According to DD-PBE0 on HSE06 geometries, Sc on the Zr site neighboring Ge on the Zr site in baddeleyite (zirconium dioxide) (charge 0, spin 1/2, about C1 symmetry, nucleus: Zr with 7 O at 2.04 to 2.29 Å, 6.73 Å from the atom with the most spin) (remark: a lower, rearranged state exists; the isotropic part is numerically unsure by about 3 MHz; the isotropic part lacks core polarization) has a ⁹¹Zr isotropic hyperfine coupling constant of -1.16 MHz.

At the r²SCAN on HSE06 geometries level, the H interstitial neighboring Sc on the Hf site in HfZrO4 (HZO) in Pc (polar orthorhombic phase, Hf and Zr in alternate (001) planes, charge -1, spin 1/2, about C1 symmetry, nucleus: Zr with 7 O at 2.06 to 2.30 Å, with the most spin) (remark: hardly checked against measurements for such a metal; this charge is never the stable one; much of the isotropic part may be the PAW potential's error; the isotropic part is numerically unsure by about 3 MHz; the orbital term is left out, and may be large; the isotropic part lacks core polarization; in a test radical the isotropic part was over 25% off the all-electron value) shows a ⁹¹Zr isotropic hyperfine coupling constant of 31.9 MHz.